Task: estimate the r²SCAN result for K2MoH7 (C2/c).
Answer: electron DOS effective mass 7.1 m_0, NC (300 K) 4.7e+20 per cm³, energy separation to the next conduction band of the same spin 0.00 eV, energy separation to the opposite-spin conduction band minimum 1.51 eV, valence-band hole effective mass 2.4 m_0 and hole DOS effective mass 8.2 m_0

Task: estimate the r²SCAN result for YbP2N4 (Cc).
Answer: electron DOS effective mass 1.5 m_0, NC (300 K) 4.6e+19 per cm³, gap to the next-higher conduction band 0.02 eV and VB1–VB2 splitting 0.00 eV

Task: estimate the r²SCAN+rVV10 result for CsOsH2Br8 (P-1).
Answer: electron DOS effective mass 4.9 m_0, NC (300 K) 2.7e+20 per cm³, energy separation to the next conduction band of the same spin 0.08 eV, valence-band hole effective mass 7.9 m_0, hole DOS effective mass 6.6 m_0 and 300 K effective density of valence-band states NV 4.3e+20 per cm³

Q: What does r²SCAN+rVV10 give for C12H14CuN4O5 (C2)?
A: The electron DOS effective mass is 21 m_0, the NC (300 K) is 2.4e+21 per cm³, the energy separation to the next conduction band of the same spin is 1.53 eV, the valence-band hole effective mass is 28 m_0, the hole DOS effective mass is 15 m_0 and the 300 K effective density of valence-band states NV is 1.5e+21 per cm³.

Q: What does r²SCAN give for BaSiO3 (C2/c)?
A: The electron DOS effective mass is 0.48 m_0, the NC (300 K) is 8.3e+18 per cm³, the gap to the next-higher conduction band is 1.11 eV, the valence-band hole effective mass is 14 m_0, the hole DOS effective mass is 13 m_0 and the 300 K effective density of valence-band states NV is 1.2e+21 per cm³.

Task: estimate the r²SCAN result for AlPd2Zr2Sb (I-42d).
Answer: electron DOS effective mass 1.0 m_0, NC (300 K) 2.6e+19 per cm³, gap to the next-higher conduction band 0.00 eV, valence-band hole effective mass 1.5 m_0, hole DOS effective mass 7.2 m_0 and 300 K effective density of valence-band states NV 4.8e+20 per cm³

Task: estimate the r²SCAN+rVV10 result for NpPb2LiTe4 (P2/m).
Answer: electron DOS effective mass 0.75 m_0, NC (300 K) 1.6e+19 per cm³, energy separation to the next conduction band of the same spin 0.21 eV, energy separation to the opposite-spin conduction band minimum 0.53 eV, valence-band hole effective mass 0.37 m_0 and hole DOS effective mass 0.69 m_0

Task: estimate the r²SCAN result for PuSbO6H2 (P-1).
Answer: electron DOS effective mass 4.5 m_0, NC (300 K) 2.4e+20 per cm³, energy separation to the next conduction band of the same spin 0.29 eV, energy separation to the opposite-spin conduction band minimum 0.85 eV, valence-band hole effective mass 2.9 m_0 and hole DOS effective mass 3.6 m_0

Q: What does r²SCAN give for AlHg2AgS4 (I-42m)?
A: The electron DOS effective mass is 0.14 m_0, the NC (300 K) is 1.4e+18 per cm³, the gap to the next-higher conduction band is 2.79 eV, the valence-band hole effective mass is 1.7 m_0, the hole DOS effective mass is 5.6 m_0 and the 300 K effective density of valence-band states NV is 3.4e+20 per cm³.

Task: estimate the r²SCAN+rVV10 result for Cd2SrSb2 (P-3m1).
Answer: electron DOS effective mass 0.36 m_0, NC (300 K) 5.4e+18 per cm³, gap to the next-higher conduction band 0.67 eV, valence-band hole effective mass 0.29 m_0, hole DOS effective mass 0.55 m_0 and 300 K effective density of valence-band states NV 1e+19 per cm³

Task: estimate the r²SCAN result for AgHg(CO3)2 (C2/c).
Answer: electron DOS effective mass 7.9 m_0, NC (300 K) 5.6e+20 per cm³, energy separation to the next conduction band of the same spin 0.00 eV, valence-band hole effective mass 3.4 m_0, hole DOS effective mass 6.0 m_0 and 300 K effective density of valence-band states NV 3.7e+20 per cm³

Q: What does r²SCAN+rVV10 give for C4H7N3O5S (Cc)?
A: The electron DOS effective mass is 12 m_0, the NC (300 K) is 1.1e+21 per cm³, the gap to the next-higher conduction band is 0.00 eV, the valence-band hole effective mass is 13 m_0, the hole DOS effective mass is 12 m_0 and the 300 K effective density of valence-band states NV is 1.1e+21 per cm³.

Q: What does r²SCAN+rVV10 give for AuCsSe (Cmcm)?
A: The electron DOS effective mass is 0.70 m_0, the NC (300 K) is 1.5e+19 per cm³, the gap to the next-higher conduction band is 0.13 eV, the valence-band hole effective mass is 0.94 m_0, the hole DOS effective mass is 1.1 m_0 and the 300 K effective density of valence-band states NV is 2.9e+19 per cm³.

Q: What does r²SCAN give for low-temperature monoclinic BiBaO3 (P21/c)?
A: The electron DOS effective mass is 0.34 m_0, the NC (300 K) is 5e+18 per cm³, the gap to the next-higher conduction band is 0.00 eV, the valence-band hole effective mass is 0.68 m_0, the hole DOS effective mass is 3.0 m_0 and the 300 K effective density of valence-band states NV is 1.3e+20 per cm³.

Task: estimate the r²SCAN+rVV10 result for C2H5ClN4 (P21/c).
Answer: electron DOS effective mass 11 m_0, NC (300 K) 8.6e+20 per cm³, gap to the next-higher conduction band 0.00 eV, valence-band hole effective mass 5.0 m_0, hole DOS effective mass 8.3 m_0 and 300 K effective density of valence-band states NV 6e+20 per cm³

Task: estimate the r²SCAN+U result for Ge2V2O7 (C2/c).
Answer: electron DOS effective mass 12 m_0, NC (300 K) 1.1e+21 per cm³, energy separation to the next conduction band of the same spin 0.00 eV, valence-band hole effective mass 34 m_0, hole DOS effective mass 25 m_0 and 300 K effective density of valence-band states NV 3.1e+21 per cm³

Q: What does r²SCAN+rVV10 give for YRbS2 (R-3m)?
A: The electron DOS effective mass is 1.4 m_0, the NC (300 K) is 4.1e+19 per cm³, the gap to the next-higher conduction band is 2.54 eV, the valence-band hole effective mass is 0.90 m_0, the hole DOS effective mass is 1.8 m_0 and the 300 K effective density of valence-band states NV is 6.2e+19 per cm³.

Q: What does r²SCAN give for 3R β-CuSCN (R3m)?
A: The electron DOS effective mass is 6.4 m_0, the NC (300 K) is 4.1e+20 per cm³, the gap to the next-higher conduction band is 1.34 eV, the valence-band hole effective mass is 0.87 m_0, the hole DOS effective mass is 1.6 m_0 and the 300 K effective density of valence-band states NV is 5.3e+19 per cm³.

Task: estimate the r²SCAN result for PbKCsO3 (Cmcm).
Answer: electron DOS effective mass 0.52 m_0, NC (300 K) 9.4e+18 per cm³, gap to the next-higher conduction band 1.90 eV, valence-band hole effective mass 2.6 m_0, hole DOS effective mass 8.8 m_0 and 300 K effective density of valence-band states NV 6.5e+20 per cm³

Q: What does r²SCAN+U give for VMnF5 (C2/c)?
A: The electron DOS effective mass is 20 m_0, the NC (300 K) is 2.2e+21 per cm³, the energy separation to the next conduction band of the same spin is 0.00 eV, the energy separation to the opposite-spin conduction band minimum is 1.23 eV, the valence-band hole effective mass is 6.0 m_0 and the hole DOS effective mass is 8.2 m_0.

Task: estimate the r²SCAN+U result for MoNaK2O4 (I-4).
Answer: electron DOS effective mass 4.7 m_0, NC (300 K) 2.5e+20 per cm³, energy separation to the next conduction band of the same spin 0.08 eV, valence-band hole effective mass 9.8 m_0, hole DOS effective mass 9.0 m_0 and 300 K effective density of valence-band states NV 6.8e+20 per cm³

Task: estimate the r²SCAN+rVV10 result for AsTeS3 (P21/c).
Answer: electron DOS effective mass 0.51 m_0, NC (300 K) 9.2e+18 per cm³, gap to the next-higher conduction band 0.21 eV, valence-band hole effective mass 0.45 m_0, hole DOS effective mass 0.50 m_0 and 300 K effective density of valence-band states NV 8.9e+18 per cm³

Q: What does r²SCAN give for PdU2S4 (Fdd2)?
A: The electron DOS effective mass is 4.4 m_0, the NC (300 K) is 2.3e+20 per cm³, the energy separation to the next conduction band of the same spin is 0.00 eV, the energy separation to the opposite-spin conduction band minimum is 0.93 eV, the valence-band hole effective mass is 2.8 m_0 and the hole DOS effective mass is 2.6 m_0.

Task: estimate the r²SCAN+rVV10 result for C5H10N2S5 (P-1).
Answer: electron DOS effective mass 3.8 m_0, NC (300 K) 1.8e+20 per cm³, gap to the next-higher conduction band 0.05 eV, valence-band hole effective mass 18 m_0, hole DOS effective mass 13 m_0 and 300 K effective density of valence-band states NV 1.2e+21 per cm³